According to LAK on r²SCAN geometries, an O atom (bonded to 2 Ga and 1 Zn at 1.83 to 1.92 Å) in amorphous Ga-Zn oxide (Ga:Zn = 5:1) (defect-free, quenched sample 7) (remark: such values missed their lab check; a learned potential made the glass) has a ¹⁷O quadrupole coupling constant (C_Q) of 6.35 MHz.
At the HSE06 on r²SCAN geometries level, an O atom (bonded to 3 In and 1 Zn; 2.83 Å from the defect) at interstitial H (charge -1; as H on metal; nearest metals Zn at 1.6 Å, Zn at 2.4 Å, In at 2.7 Å, In at 3.3 Å and In at 3.4 Å) in amorphous In-Zn oxide (In:Zn = 2:1) (remark: such values missed their lab check; a learned potential made the glass; usually not the lowest form at this charge) shows a ¹⁷O quadrupole coupling constant (C_Q) of 3.65 MHz.